Computed values

We ran transition-state theory on rev-vdW-DF2//r2SCAN+rVV10 (no better than guessing on published processes) on the initial uptake of methoxo(methyl)bis(methylcyclopentadienyl)hafnium with no inhibitor on H:Si(110) with one H per top Si atom vs a-SiO₂ (4.1 OH nm⁻²) (at 10 Pa precursor) (remark: this method missed its lab check on sticking probabilities; first steps on ideal surfaces, not a film's selectivity; one patch of a glass that a learned potential made; the reference surface relaxed to a lower form; the slab has a lower form; this approach missed its lab check on selectivity) and found that its base-10 logarithm of the uptake rate on H-passivated Si(110) divided by that on SiO₂ at 150 °C is -17.4, its base-10 logarithm of the uptake rate on H-passivated Si(110) divided by that on SiO₂ at 250 °C is -14.5 and its base-10 logarithm of the uptake rate on H-passivated Si(110) divided by that on SiO₂ at 350 °C is -12.0.